Computed values

At the r2SCAN level, Cs2GaP3O10 (P21/c) shows a number of electrons in occupied 3p states per P atom of 1.1, a barycentre of the filled part of the P 3p band referenced to the valence band edge Ev of -5.56 eV, a number of electrons in occupied 2p states per O atom of 5.0 and a barycentre of the filled part of the O 2p band referenced to the valence band edge Ev of -2.98 eV.
At the r²SCAN+rVV10 level, Ba4Si3Br2 (P21/c) shows a number of electrons in occupied 5p states per Ba atom of 5.9, a barycentre of the filled part of the Ba 5p band referenced to the valence band edge Ev of -14.08 eV, a number of electrons in occupied 3p states per Si atom of 3.6, a barycentre of the filled part of the Si 3p band referenced to the valence band edge Ev of -2.01 eV, a number of electrons in occupied 4p states per Br atom of 5.8 and a barycentre of the filled part of the Br 4p band referenced to the valence band edge Ev of -4.92 eV.
According to r²SCAN+U, Ca2Cu3O4Br2 (I4/mmm) has a number of electrons in occupied 3d states per Cu atom of 9.2, a barycentre of the filled part of the Cu 3d band referenced to the valence band edge Ev of -3.95 eV, a number of electrons in occupied 2p states per O atom of 5.3, a barycentre of the filled part of the O 2p band referenced to the valence band edge Ev of -3.26 eV, a number of electrons in occupied 4p states per Br atom of 5.7 and a barycentre of the filled part of the Br 4p band referenced to the valence band edge Ev of -2.71 eV.
According to r2SCAN, LaMn2Al10 (Cmcm) has a number of electrons in occupied 5d states per La atom of 2.5, a band center ε_5d − EF of occupied La states of -2.69 eV, a number of electrons in occupied 4f states per La atom of 0.2, a band center ε_4f − EF of occupied La states of -1.40 eV, a number of electrons in occupied 3d states per Mn atom of 5.9 and a band center ε_3d − EF of occupied Mn states of -2.23 eV.
At the r2SCAN level, CoRhGe2 (Pmc21) shows a number of electrons in occupied 4p states per Ge atom of 2.7 and a band center ε_4p − EF of occupied Ge states of -4.00 eV.
At the r2SCAN level, NbPd4Ge (C2/c) shows a number of electrons in occupied 4p states per Ge atom of 2.8 and a band center ε_4p − EF of occupied Ge states of -4.20 eV.
According to r2SCAN, Ca2CoRu3Ge4 (P-4m2) has a number of electrons in occupied 4p states per Ge atom of 3.0 and a band center ε_4p − EF of occupied Ge states of -3.34 eV.
At the r²SCAN+rVV10 level, Ba2TeCl2 (P-3m1) shows a number of electrons in occupied 3p states per Cl atom of 5.8 and a barycentre of the filled part of the Cl 3p band referenced to the valence band edge Ev of -3.08 eV.
At the r²SCAN+rVV10 level, Ti5P2Te4 (R-3m) shows a number of electrons in occupied 5p states per Te atom of 4.3 and a band center ε_5p − EF of occupied Te states of -3.55 eV.
According to r2SCAN, La3Rh7Zn2 (R-3m) has a number of electrons in occupied 3d states per Zn atom of 9.9 and a band center ε_3d − EF of occupied Zn states of -7.29 eV.
According to r2SCAN, ScMnGe (P-62m) has a number of electrons in occupied 3d states per Sc atom of 1.9, a band center ε_3d − EF of occupied Sc states of -2.11 eV, a number of electrons in occupied 3d states per Mn atom of 5.6, a band center ε_3d − EF of occupied Mn states of -3.07 eV, a number of electrons in occupied 4s states per Ge atom of 1.4 and a band center ε_4s − EF of occupied Ge states of -9.33 eV.
At the r²SCAN+rVV10 level, Bi2Sb2Te3 (R-3m) shows a number of electrons in occupied 5p states per Sb atom of 2.8, a number of electrons in occupied 5s states per Te atom of 1.9, a band center ε_5s − EF of occupied Te states of -11.69 eV, a number of electrons in occupied 5p states per Te atom of 4.2 and a band center ε_5p − EF of occupied Te states of -3.23 eV.